DFT results

Formula & Case & Theory & Remark & ΔE_ads for the molecularly adsorbed state (negative = stable) [eV] \\
\hline
amorphous SiO2 with 4.1 OH per nm², carrying the product of O-H* + Ru(EtCp)(dmpd) → O-Ru(EtCp)* + Hdmpd & H2 adsorbed, lateral cell area: 1.45 nm² & HSE06-D3(BJ)//r2SCAN+rVV10 & not checked against measurements; one patch of a glass that a learned potential made; the precursor's own reaction is doubtful; the slab has a lower form & -0.40 \\